one Re atom on freestanding graphene with a single C vacancy surrounded by 3 substitutional N atoms in place of its rim atoms by r²SCAN+rVV10 (remark: this method missed its lab check; a lower state that displaces an atom of the sheet isn't counted) => energy relative to bulk Re (at its deepest site) 3.54 eV, energy relative to an adatom on the pristine sheet (at its deepest site) -4.26 eV
Re single atom on defective free-standing 1H-MoS2 monolayer with a four-atom vacancy (1 Mo + 3 neighbouring S) cut from the upper side by r²SCAN+rVV10 (remark: this method missed its lab check) => energy relative to bulk Re (at its deepest site) -0.33 eV, energy relative to an adatom on the pristine sheet (at its deepest site) -6.59 eV
one Re atom on free-standing single-layer h-BN with a tetravacancy (one N and its three neighbours) where O replaces each of the 6 rim atoms by r²SCAN+rVV10 (remark: this method missed its lab check) => energy relative to bulk Re (at its deepest site) 7.64 eV, energy relative to bulk Re (at the transition state for passing through) 9.03 eV, energy relative to an adatom on the pristine sheet (at its deepest site) -0.10 eV, energy relative to an adatom on the pristine sheet (at the transition state for passing through) 1.29 eV
single Re atom on free-standing monolayer 1H-TaS2 with a single Ta vacancy by rev-vdW-DF2 (remark: the same calculation in r2SCAN+rVV10 missed its lab check) => energy relative to bulk Re (at its deepest site) -4.62 eV, energy relative to an adatom on the pristine sheet (at its deepest site) -6.47 eV